Calculated properties

Task: estimate the r2SCAN result for the (Be$_\text{Ga}$–Vac$_\text{Ga}$) defect complex in cubic gallium arsenide (spin state with total moment 0 μB for defect charge 0 and 1 μB for defect charge -1, metastable form of the defect at charge -1) (remark: the same atoms are lower as another defect; the spin is unsure; may be a broken-symmetry spin state; from an extrapolated curve; such barriers missed their lab check, and real ones can be far lower).
Answer: classical thermal barrier for electron capture from the 1D configuration-coordinate model, starting charge state 0 2.05 eV, Marcus barrier for conduction-band electron capture by the 0 charge state 0.71 eV, classical h⁺ capture barrier (CCD curve crossing, q$_{initial}$ = -1) 0.01 eV and E$_{b}$ (Marcus), hole capture, q = -1 0.01 eV